Simulation summary

- Fe$_{2}$CoPtB$_{2}$(110) slab (Fmm2), 3.7 Å film: HSE06 (remark: doubtful: it includes the strain energy of another functional's geometry) surface energy 1.73 J/m²